compound	space group	system	theory	remark	result
Sc3CoB2C2	Imm2, No. 44	-1% equibiaxial strain in (010)	LDA	-	density of states within about 0.2 eV of the Fermi level 0.651 states/eV per atom
LiNbSe3	R-3c, No. 167	under 2 GPa	GGA-PBE	-	density of states within about 0.2 eV of the Fermi level 0.161 states/eV per atom
CoAgSi2	Pmn21, No. 31	under 6 GPa	GGA-PBEsol	-	density of states within about 0.2 eV of the Fermi level 0.386 states/eV per atom
PbZnTe2	I4/mcm	-	SCAN	-	density of states within about 0.2 eV of the Fermi level 0.465 states/eV per atom
Sn3SiC2	P3m1	on the lattice of Ge3SiC2	LDA	-	density of states within about 0.2 eV of the Fermi level 0.317 states/eV per atom
MoRuSi	P-62m, No. 189	-	GGA-PBEsol	doubtful: the average over energy may be far from the value at the Fermi level itself, and can even change the other way	density of states within about 0.2 eV of the Fermi level 1.024 states/eV per atom
BiInO2Te	I4mm, No. 107	-	LDA	-	density of states within about 0.2 eV of the Fermi level 0.184 states/eV per atom
AgAl	P-6m2, No. 187	+2.4% (0001) biaxial strain, out-of-plane dimension fixed	GGA-PBEsol	-	density of states within about 0.2 eV of the Fermi level 0.261 states/eV per atom; mean Fermi velocity 9.660 10⁵ m/s; energy relative to the unstrained cell 13.03 meV/atom; mean in-plane stress, positive in tension 4.941 GPa
GaAlNSb	R3m	-	GGA-PBE	doubtful	density of states within about 0.2 eV of the Fermi level 0.314 states/eV per atom
FeIrPtNi	P2/m, No. 10	constrained to the FeCoPtNi lattice	GGA-PBEsol	-	density of states within about 0.2 eV of the Fermi level 1.092 states/eV per atom; mean Fermi velocity 3.491 10⁵ m/s; spin polarisation near the Fermi level -21.22 %; largest spin moment on one atom 2.532 μB
SiC	P-6m2	-	GGA-PBEsol	-	density of states within about 0.2 eV of the Fermi level 0.284 states/eV per atom; mean Fermi velocity 10.83 10⁵ m/s; energy relative to the Cm structure 383.0 meV/atom
ψ-Au3In2	-	+1% [11-20] uniaxial strain	GGA-PBEsol	-	density of states within about 0.2 eV of the Fermi level 0.287 states/eV per atom